ZnIn3SbTe4 (P1) was studied in r2SCAN, where its hole conductivity effective mass (directional harmonic mean) equals 0.243 m0. AlInN<sub>4</sub>Sc<sub>2</sub> (C2/m) was studied in optB88-vdW, where its hole conductivity effective mass (directional harmonic mean) equals 0.650 m0. As<sub>4</sub>BeCdSn<sub>2</sub> (I-42m) was studied in HSE06, where its hole conductivity effective mass (directional harmonic mean) equals 0.119 m0. Within r2SCAN+rVV10, Sr2PbO4 (P21/m) (remark: doubtful) is found to have a hole conductivity effective mass (directional harmonic mean) of 1.688 m0. Within r2SCAN+D3(BJ)-ATM, Br<sub>5</sub>I<sub>3</sub>Mg<sub>2</sub>V<sub>2</sub> (Cm) (remark: not the ground state) is found to have a hole conductivity effective mass (directional harmonic mean) of 2.435 m0, a maximum spin magnetic moment on a single atom of 2.702 μB and an enthalpy of mixing ΔH<sub>mix</sub> from the P2/m end members MgVI<sub>4</sub> and MgVBr<sub>4</sub> of 7.356 meV atom⁻¹. Within PBEsol, GePt<sub>2</sub>SiTi<sub>2</sub> (R3m) is found to have a hole conductivity effective mass (directional harmonic mean) of 0.698 m0, an arithmetic mean of the Voigt and Reuss shear moduli of 68.83 GPa, a VRH-averaged elastic modulus E of 182.3 GPa, a single-crystal elastic constant C11 of 278.8 GPa and a single-crystal elastic constant C12 of 127.8 GPa. CdHg<sub>2</sub>S<sub>2</sub>Se (Cmc2<sub>1</sub>) was studied in EV93, where its hole conductivity effective mass (directional harmonic mean) equals 0.202 m0. LaNa<sub>2</sub>SbTe<sub>4</sub> (P2/m) was studied in PBEsol, where its hole conductivity effective mass (directional harmonic mean) equals 0.319 m0, its arithmetic mean of the Voigt and Reuss shear moduli equals 16.11 GPa, its VRH-averaged elastic modulus E equals 40.91 GPa, its VRH Poisson's ratio equals 0.269 and its longitudinal sound velocity v<sub>l</sub> (polycrystalline) equals 3.117 km/s. Within r2SCAN, AlO<sub>6</sub>Pb<sub>2</sub>Ta (Fm-3m) is found to have a hole conductivity effective mass (directional harmonic mean) of 0.464 m0. Bi<sub>2</sub>CaO<sub>3</sub>S (Cm) was studied in LDA (remark: doubtful), where its hole conductivity effective mass (directional harmonic mean) equals 1.039 m0. Within BLYP, K<sub>2</sub>O<sub>2</sub>Pd (Cmc2<sub>1</sub>) is found to have a hole conductivity effective mass (directional harmonic mean) of 2.631 m0. Ag<sub>2</sub>GaInO<sub>4</sub> (P-6m2) was studied in MS0, where its hole conductivity effective mass (directional harmonic mean) equals 1.122 m0. Al<sub>5</sub>As<sub>2</sub>InP<sub>4</sub> (P3m1) was studied in PBEsol+D3(BJ), where its hole conductivity effective mass (directional harmonic mean) equals 0.286 m0. B<sub>2</sub>NP (P3m1) was studied in LDA (VWN) (remark: doubtful: the gap is so narrow that the bands may be inverted), where its hole conductivity effective mass (directional harmonic mean) equals 0.326 m0. BaGe2I6 (R-3m) was studied in r2SCAN, where its hole conductivity effective mass (directional harmonic mean) equals 1.629 m0. Within LDA, Al<sub>5</sub>As<sub>2</sub>P<sub>3</sub> (R3m) is found to have a hole conductivity effective mass (directional harmonic mean) of 0.347 m0. Within PBEsol+D3, CdCl<sub>6</sub>Cs<sub>2</sub>Sr (Fm-3m) (remark: doubtful) is found to have a hole conductivity effective mass (directional harmonic mean) of 1.721 m0. Within optB88-vdW, Hg<sub>2</sub>PbS<sub>4</sub>Zn (Pmm2) (remark: doubtful) is found to have a hole conductivity effective mass (directional harmonic mean) of 0.706 m0. Al<sub>2</sub>GaIn<sub>2</sub>P<sub>5</sub> (I-4m2) was studied in PBEsol, where its hole conductivity effective mass (directional harmonic mean) equals 0.243 m0, its arithmetic mean of the Voigt and Reuss shear moduli equals 40.31 GPa, its VRH-averaged elastic modulus E equals 103.1 GPa, its single-crystal elastic constant C11 equals 140.1 GPa and its single-crystal elastic constant C12 equals 34.17 GPa. Within rVV10, PdPtS<sub>8</sub>Sn<sub>2</sub> (P-1) (remark: doubtful: it relaxed to a cell whose proportions differ from the given one's by over 8%) is found to have a hole conductivity effective mass (directional harmonic mean) of 0.484 m0, an arithmetic mean of the Voigt and Reuss shear moduli of 24.70 GPa, a VRH-averaged elastic modulus E of 62.85 GPa, a largest normal-mode wavenumber at the simulation cell's Brillouin-zone center of 316.5 cm-1, an enthalpy of mixing ΔH<sub>mix</sub> from the C2/m end members PdSnS<sub>4</sub> and PtSnS<sub>4</sub> of -0.045 meV atom⁻¹ and a VRH Poisson's ratio of 0.272. Within r2SCAN, yttrium niobate (YNbO<sub>4</sub>) (P2/c) is found to have a hole conductivity effective mass (directional harmonic mean) of 1.776 m0 and a largest normal-mode wavenumber at the simulation cell's Brillouin-zone center of 804.9 cm-1. Within PBEsol, Be<sub>2</sub>LiNa<sub>3</sub>S<sub>4</sub> (Cm) (remark: doubtful) is found to have a hole conductivity effective mass (directional harmonic mean) of 2.037 m0. Cd<sub>2</sub>PbSe<sub>3</sub>SrTe (Pm) was studied in r2SCAN, where its hole conductivity effective mass (directional harmonic mean) equals 0.577 m0. Within PBEsol, GaIn<sub>3</sub>N<sub>7</sub>Sc<sub>3</sub> (R3m) is found to have a hole conductivity effective mass (directional harmonic mean) of 0.466 m0, an arithmetic mean of the Voigt and Reuss shear moduli of 114.2 GPa, a VRH-averaged elastic modulus E of 287.5 GPa, a single-crystal elastic constant C11 of 372.5 GPa and a single-crystal elastic constant C12 of 129.0 GPa. Within PBEsol, Al<sub>3</sub>AsBP<sub>3</sub> (Pmm2) is found to have a hole conductivity effective mass (directional harmonic mean) of 0.307 m0, an arithmetic mean of the Voigt and Reuss shear moduli of 51.11 GPa, a VRH-averaged elastic modulus E of 129.8 GPa, a VRH Poisson's ratio of 0.270 and an empirically predicted hardness H<sub>V</sub> of 7.718 GPa. Within vdW-DF2, CdPbSe<sub>2</sub> (R3m) is found to have a hole conductivity effective mass (directional harmonic mean) of 0.800 m0. Within mBEEF, LiScSe2 (R-3m) is found to have a hole conductivity effective mass (directional harmonic mean) of 0.459 m0. Ga<sub>2</sub>N<sub>5</sub>ScY<sub>2</sub> (R3m) was studied in PBEsol (remark: doubtful), where its hole conductivity effective mass (directional harmonic mean) equals 4.578 m0. Within TM, Bi<sub>2</sub>Se<sub>5</sub>Sn (P1) (remark: doubtful) is found to have a hole conductivity effective mass (directional harmonic mean) of 0.652 m0. Within r2SCAN+D4, AsBa<sub>5</sub>P<sub>7</sub> (Cm) is found to have a hole conductivity effective mass (directional harmonic mean) of 0.810 m0. KSrIrH6 (F-43m) was studied in PBEsol (remark: doubtful), where its hole conductivity effective mass (directional harmonic mean) equals 9.221 m0. YAgSSe (Cmm2) was studied in PBEsol, where its hole conductivity effective mass (directional harmonic mean) equals 0.548 m0, its arithmetic mean of the Voigt and Reuss shear moduli equals 30.29 GPa, its VRH-averaged elastic modulus E equals 78.50 GPa, its VRH Poisson's ratio equals 0.296 and its longitudinal sound velocity v<sub>l</sub> (polycrystalline) equals 4.257 km/s.